{"formula": "tetragonal Pb2GaSbO6", "sg": "P4/mmm, no. 123", "case": "+2.25% uniaxial strain parallel to [110]", "xc": "GGA-PBEsol", "mean transverse strain [%]": -0.581}
{"formula": "tetragonal Cs3CuF5", "sg": "P4/mbm, no. 127", "case": "+1.5% uniaxial strain parallel to [110]", "xc": "r²SCAN", "mean transverse strain [%]": -0.355}
{"formula": "Y2OTe2", "sg": "P-6m2", "case": "-1% uniaxial strain along [0001]", "xc": "r²SCAN", "mean transverse strain [%]": 0.133}
{"formula": "MgCdS2", "sg": "P3m1", "case": "-1% uniaxial strain along [11-20]", "xc": "GGA-PBEsol", "mean transverse strain [%]": 0.360}
{"formula": "rhombohedral ordered PbS0.5Se0.5", "sg": "R-3m, no. 166", "case": "+3% uniaxial strain parallel to [0001]", "xc": "GGA-PBE", "mean transverse strain [%]": -0.965}
{"formula": "trigonal Zr2MoN3", "sg": "P-3m1, no. 164", "case": "-2.4% uniaxial strain parallel to [0001]", "xc": "GGA-PBEsol", "mean transverse strain [%]": 0.922}
{"formula": "rhombohedral Ni2Cu3", "sg": "R-3m, no. 166", "case": "+2% uniaxial strain parallel to [0001]", "xc": "GGA-PBEsol", "mean transverse strain [%]": -0.469}
{"formula": "PtCoO2", "sg": "R-3m", "case": "+3% uniaxial strain along [0001]", "xc": "GGA-PBEsol", "mean transverse strain [%]": -0.852}
{"formula": "tetragonal CZTS", "sg": "I-4, no. 82", "case": "+0.8% uniaxial strain parallel to [001]", "xc": "GGA-PBE", "mean transverse strain [%]": -0.301}
{"formula": "hexagonal ordered Hf0.5Zr0.5N", "sg": "P-6m2, no. 187", "case": "-1% uniaxial strain parallel to [0001]", "xc": "r²SCAN", "mean transverse strain [%]": 0.183}
{"formula": "LiLaBi2", "sg": "P4/nmm", "case": "-1.5% uniaxial strain along [110]", "xc": "r²SCAN", "mean transverse strain [%]": 0.489}
{"formula": "chalcopyrite CuGaSe2", "sg": "I-42d", "case": "-0.5% uniaxial strain along [110]", "xc": "GGA-PBEsol", "mean transverse strain [%]": 0.151}